Task: estimate the r2SCAN on r2SCAN+rVV10 geometries result for a surface Ru atom (bonded to 9 Ru, and to Cl of the adsorbate; 1.2 Å below the adsorbate-free surface's top heavy atom; one of 2 alike) beside reacted SiH2Cl2 (split into ClHSi (on O and Ru), H (on Ru) and Cl (on Ru)) on O(2×2)/Ru(0001) surface with hcp-site O at 1/4 ML coverage (surface coverage 0.99 nm⁻²) (remark: other products may be lower).
Answer: atoms-in-molecules (AIM) charge on Ru in the ground state 0.12 e and Bader charge on core-ionised Ru, counting the hole's positive charge -0.17 e

Q: What does rev-vdW-DF2 give for NH3 on Al-terminated Al3Ti(110) (remark: this method missed its lab check)?
A: The adsorption energy, with more negative values meaning stronger binding is -0.83 eV.

Q: What does r2SCAN+rVV10 give for antipolar orthorhombic (Pbca) Hf0.5Zr0.5O2 with Ge on 6.25% of the cation sites (clamped to the polar phase's (111) plane at -1% biaxial strain, in its own lowest orientation, one quasi-random Hf15Zr15Ge2O64 cell)?
A: The mean Ge charge state from Bader partitioning, positive for electron loss is 2.50 e, the mean Hf charge state from Bader partitioning, positive for electron loss is 2.73 e, the mean Zr charge state from Bader partitioning, positive for electron loss is 2.69 e and the mean O charge state from Bader partitioning, positive for electron loss is -1.35 e.

Q: What does rev-vdW-DF2 give for SiBrCH3 adsorbed on Si-terminated tetragonal MoSi2(112)?
A: The sum of net atomic Bader charges over the adsorbate is 0.05 e, the Δφ on adsorption at 1.24 nm² per adsorbate is 0.05 eV and the maximum harmonic vibrational wavenumber of the adsorbate is 3026 cm-1.

Q: What does DFT-r2SCAN give for potassium in an interstitial position in cubic yttrium sesquioxide (Ia-3, No. 206) (remark: this charge state isn't settled)?
A: The shortest K–O bond length, q = 0 is 2.43 Å and the shortest K–O bond length, q = -1 is 2.43 Å.

Q: What does DFT-r2SCAN give for the carbon–carbon complex (C_O–C_O) in m-hafnium(IV) oxide (most stable configuration of each charge state) (remark: not checked against measurements)?
A: The P_min (q = 0), lowest principal value of the elastic dipole tensor Pij (P > 0 for expansion) is 0.5 eV, the middle principal value of the elastic dipole tensor Pij at q = 0 (positive = expands the crystal) is 8.2 eV and the maximum eigenvalue of the elastic dipole tensor Pij for q = 0 (positive = expansive) is 20.9 eV.

Q: What does optB88-vdW//r2SCAN+rVV10 give for the reaction O-H* + Ti(NMe2)4 → O-Ti(NMe2)3* + HNMe2 (Ti(NMe2)4 = tetrakis(dimethylamido)titanium) at a full inhibitor layer of acetic acid (bound by AcOH + OH* → C2H3O2* + H2O; 3.4 per nm²), less one molecule per cell, on a-SiO2 with an OH site density of 4.1 sites/nm² (cell footprint 1.45 nm²) (remark: not checked against measurements; one patch of a glass that a learned potential made; the slab has a lower form)?
A: The energy of the adsorbed products relative to the separated reactants is -1.96 eV.

Q: What does a collision-limit estimate on r2SCAN-D4//PBE0-D3(BJ) give for the gas-phase reaction YCp2(SMe) → YCp2 + SMe (remark: not checked against measurements)?
A: The log10 k∞ (s⁻¹), upper bound, 200 °C is -22.5, the log10 k∞ (s⁻¹), upper bound, 300 °C is -15.3 and the log10 k∞ (s⁻¹), upper bound, 400 °C is -10.2.

Task: estimate the DFT-r2SCAN result for Si on S's site in zinc-blende CdS (F-43m) (remark: this charge state isn't settled).
Answer: Bader charge of the Si atom in charge state 0 -0.23 e

Q: What does RPBE + transition-state theory with r2SCAN vibrations give for Cu3Al (Pmmn, No. 59) (ideal stoichiometry, b axis longer than a axis) (remark: the same calculation in r2SCAN missed its lab check on diffusion in compounds; leaves out a mechanism that could be faster; a lower path may exist)?
A: The activation energy for net-transport (non-tracer) diffusion of Al along the c axis at 300 °C is 1.88 eV, the log10 of the mass-transport (non-tracer) diffusion coefficient of Al along the c axis in cm²/s at 100 °C is -27.1, the log10 of the mass-transport (non-tracer) diffusion coefficient of Al along the c axis in cm²/s at 300 °C is -18.2 and the log10 of the mass-transport (non-tracer) diffusion coefficient of Al along the c axis in cm²/s at 400 °C is -15.7.

Task: estimate the r2SCAN+rVV10 result for the reaction [C5H7O2]* + Mo(cht)(CO)3 → [C5H7O2]Mo(cht)(CO)2* + CO (Mo(cht)(CO)3 = tricarbonyl(cycloheptatriene)molybdenum) at a full inhibitor layer of acetylacetone (enol) (bound by Hacac + OH* → C5H7O2* + H2O; 3.6 per nm²), less one molecule per cell, on amorphous Al2O3 with 7.2 OH per nm² (1.11 nm² cell) (remark: one patch of a glass that a learned potential made; the slab has a lower form).
Answer: d(Mo–O) of the reacting pair at the TS 2.41 Å and d(Mo–C) of the reacting pair at the TS 2.63 Å

Q: What does harmonic transition-state theory on RPBE//rev-vdW-DF2 give for the reaction SiH2Cl2* → SiHCl2* + H* on Si-terminated C54-TiSi2(111) precovered with 3.7 N(CH3)2 per nm² (1.36 nm² cell) (remark: an adsorbed state may be short-lived; it may split as it lands; the layer rearranges into a higher form than its reference, and a lower one may exist; the reactant is unbound in this method, so this means little)?
A: The log10 of the forward rate constant in s⁻¹ at 200 °C is -3.0, the log10 of the forward rate constant in s⁻¹ at 300 °C is -0.5 and the log10 of the forward rate constant in s⁻¹ at 400 °C is 1.3.